Calculated properties

formula	space group	method	remark	result
CdAl$_{2}$GeSbAs$_{3}$	Cm	PET-OMat-S (machine-learned potential)	-	atomic volume 26.4 Å^3/atom
CuAgMnSbS$_{4}$	I$\bar{4}$	LDA	doubtful: it includes the strain energy of another functional's geometry	ΔE$_{f}$ -0.22 eV per atom